Calculated properties

dolomite-type MgSn(BO<sub>3</sub>)<sub>2</sub>, vacancy on the oxygen sublattice (V<sub>O</sub>) | r²SCAN with HSE06 band edges (remark: further charges may be stable) | full width at half maximum of the emission band at 300 K for hole capture at charge +1 0.88 eV
BaAl<sub>4</sub>S<sub>7</sub> (space group Pmn2<sub>1</sub>), vacancy on the aluminum sublattice (V<sub>Al</sub>), site 4b at 0.25 0.18 0.42 | r²SCAN with HSE06 band edges | emission FWHM at 300 K for electron capture in charge state -2 0.42 eV